First-principles data

Calculations on RbCs$_{6}$SbTe [P$\bar{6}$, No. 174] with GGA-PBE yield a magnetic moment of 0.00 μB/atom.
With HSE, we obtain for FeCdO$_{3}$ [R$\bar{3}$, No. 148] a computed band gap of 1.61 eV.
Calculations on PaKOF$_{4}$ [C2/m, No. 12] with r2SCAN+rVV10 yield a formation energy of -3.79 eV/atom.
With HSE, we obtain for SnPdF$_{6}$ [Fm$\bar{3}$m, No. 225] a volume of 17.7 Å³/atom.
Calculations on NiThSi [P6$_{3}$/mmc, No. 194] with r²SCAN yield a shear modulus of 44 GPa and a Young's modulus of 118 GPa.
Calculations on Fe$_{2}$ScB$_{2}$ [I4/mmm, No. 139] (no spin) with r²SCAN yield a formation energy of -0.29 eV/atom.
With r²SCAN, we obtain for InPtNb [F$\bar{4}$3m, No. 216] a volume of 20.2 Å³/atom.
Calculations on Na$_{4}$CO$_{4}$ [I$\bar{4}$2m, No. 121] with HSE yield a computed least direct gap of 4.08 eV.